DFT results

We ran diffusion Monte Carlo on cohesion (with LDA's fixed nodes, against r²SCAN) on cristobalite-type BAsO4 and found that its change in cohesive energy on going from DFT to diffusion QMC is 0.04 eV per atom. We ran r²SCAN+U on Co2SiO4 in Fd-3m and found that its formation energy per atom is -2.0 eV per atom. In the lab, Co2SiO4 (Pnma) shows a formation enthalpy of -353 kcal/mol (single crystal, 298 K). We ran r²SCAN on Mn2Os2O7 in I4_122 and found that its average volume per atom is 11 Å^3/atom. We ran r²SCAN on ScTi2VRu8Ge3As in P4/mmm and found that its density ρ is 9.68 g/cm^3, its formation energy with respect to competing phases is 56 meV atom⁻¹, its E_coh is 5.82 eV per atom and its density of states at the Fermi level is 0.05 per eV per atom. When chalcopyrite MnSnAs2 is calculated with r²SCAN+rVV10, the average volume per atom is 26 Å^3/atom. We ran r²SCAN on Zn2MoO5 in Pna2_1 and found that its average volume per atom is 14 Å^3/atom. We ran r²SCAN on VOI in Pmmn (bands: r2scan) and found that its energy width W of the d bands nearest the Fermi level is 2.30 eV, its maximum hopping amplitude t_max of the frontier d bands is 0.175 eV and its energy spread of the frontier d-orbital levels is 0.36 eV. When CuNi2CrO6 in P-1 is calculated with r²SCAN+U, the largest atomic magnetic moment is 1.59 Bohr magnetons, the net magnetization is 0.00 T and the E(lowest non-FM order) − E(FM) is -53 meV per magnetic atom. We ran AMSET (on r²SCAN's bands) on In3Te4Br in Cm and found that its electron mobility μn in the solar cell is 117.3 cm²/(V s) and its hole mobility (μh) of the cell's absorber is 12.3 cm²/(V s). When Li7O2 in P-3m1 is calculated with r²SCAN, the formation energy per atom is -1.2 eV per atom. We ran r²SCAN on the (110) surface of TcSi2 in I4/mmm and found that its E_surf is 0.6 J/m^2. We ran r²SCAN+rVV10 on SbAsTe2Se in C2/m and found that its elastic shear modulus is 19 GPa and its tensile modulus is 46 GPa. When CaCo2AlSi2 in Pmm2 is calculated with r²SCAN, the magnetization M is 0.0 Bohr magnetons per atom. When NdPd3H4 in P-4n2 is calculated with r²SCAN+rVV10 (remark: 4f moments left out), the magnetization M is 0.0 Bohr magnetons per atom. When Ti4Cr2InSn in P-4m2 (double counting: fixed, bands: pbesol, kelvin: 600) is calculated with PBEsol+DMFT at 600 K with a fixed double counting, the minimum of the magnetic-ion character at the VBM and at the CBM (DMFT, 0 if gapless or if the gap is set by a wide band) is 0.00 %. When CoIr2S5 in P-1 is calculated with r²SCAN+rVV10, the density ρ is 8.35 g/cm^3, the formation energy with respect to competing phases is 92 meV atom⁻¹, the E_coh is 4.89 eV per atom and the density of states at the Fermi level is 0.25 per eV per atom.